{"formula": "AlB2-type CrB₂", "case": "-0.5% [0001] uniaxial strain", "xc": "GGA-PBEsol", "mean lateral strain ε_lat [%]": 0.093}
{"formula": "Ag₂Sn₂Te₃", "sg": "#14", "xc": "BEEF-vdW", "remark": "doubtful: it includes the strain energy of another functional's geometry", "ΔEf [eV atom⁻¹]": -0.04}